DFT results

crystal, case, functional, on-site spring constant k_min of erbium in the most compliant direction [eV/Å²], middle eigenvalue of the on-site force-constant matrix of Er [eV/Å²], maximum principal value of the onsite force-constant tensor Φii of the erbium atom [eV/Å²]
zinc-blende silicon carbide, "Er at the C position, net charge +3, off-centre Er in the optimised geometry, akin to an interstitial with an adjacent vacancy", r2SCAN meta-GGA, 7.5, 18.1, 31.4